Calculations on Ga3Al2P3Sb2 [Imm2] (-1% isotropic strain within the (001) plane) with PBE0 yield a calculated band gap of 1.61 eV.

Calculations on V4AuAlC2 [P-6m2] with PBEsol yield a resistivity at 300 K of 20.1 μΩ cm.

With r2SCAN, we obtain for ZrNbAl3Ga [R3m] a calculated band gap of 0.00 eV.

Calculations on ZrSn3SSe7 [P3m1] with PET-OMat-S+D3(BJ) (machine-learned potential) yield a volume of 25.0 Å³ per atom.

Calculations on Mg4CdZnO6 [P-3m1] (-1.6% [0001] uniaxial strain) with PET-OMat-S (machine-learned potential) yield a volume of 10.3 Å³ per atom.

With PBEsol, we obtain for PdSn2 [Fm-3m] a bulk modulus of 93 GPa.

With WC, we obtain for VMnIrNi [Pmmm] (+2% [100] uniaxial strain) (remark: doubtful) a net magnetic moment of 0.45 μB per atom.

Calculations on Rh4CuAl5 [P4/mmm] with r2SCAN yield a resistivity from phonons at 300 K (in the basal plane) of 5.560 μΩ cm, a resistivity from phonons at 300 K (along c) of 5.859 μΩ cm, an electron-phonon coupling constant λ of 0.126 and an electrons' mean free path at 300 K of 44.82 nm.